{"formula": "monoclinic Li3W(PO4)2", "sg": "C2/m", "xc": "r2SCAN+U", "valence-band separation Ev1 − Ev2 within the VBM spin channel [eV]": 0.00}
{"formula": "Sc4ZrCo5", "sg": "P4/mmm", "xc": "r2SCAN", "magnetic moment per atom [μB/atom]": 0.18}
{"formula": "rhombohedral MnPt3Sb8", "sg": "R-3", "xc": "r2SCAN", "partial DOS of Mn 3d states at EF per eV and Mn atom": 0.13, "partial DOS of Pt 5d states at EF per eV and Pt atom": 0.057, "partial DOS of Sb 5s states at EF per eV and Sb atom": 0.016, "partial DOS of Sb 5p states at EF per eV and Sb atom": 0.19}
{"formula": "Rb2CaBe2Se4", "sg": "C2/m", "xc": "r2SCAN+rVV10", "conduction-band effective mass along b [m_0]": 0.25, "electron effective mass along c [m_0]": 0.61, "effective electron mass along a* [m_0]": 1.1}
{"formula": "monoclinic Cs2NaCrO4", "sg": "P2_1", "xc": "r2SCAN+U", "mean Bader effective charge QB of Cs [e]": 0.85, "mean Bader effective charge QB of Na [e]": 0.88, "mean Bader effective charge QB of Cr [e]": 2.05, "mean Bader effective charge QB of O [e]": -1.16}
{"formula": "Cs2HgNp3S8", "sg": "R3m", "xc": "r2SCAN+rVV10", "Np magnetic moment [μ_B]": 2.56}
{"formula": "triclinic C11H8Cl2CuN2O", "sg": "P-1", "xc": "r2SCAN+rVV10", "shortest H–C distance [angstrom]": 1.08, "shortest C–O distance [angstrom]": 1.22, "shortest N–C distance [angstrom]": 1.33, "shortest N–Cu distance [angstrom]": 2.01, "shortest Cu–Cl distance [angstrom]": 2.27}
{"formula": "TaCo5", "sg": "Cmmm", "xc": "HSE06", "calculated band gap [eV]": 0.00}